Calculated properties

HSE06 predicts that the Co2 Mg1 Zr1 (110) surface in Fm$\bar{3}$m, #225 (film thickness 6.5 Å) has a calculated bandgap energy of 0.0 eV.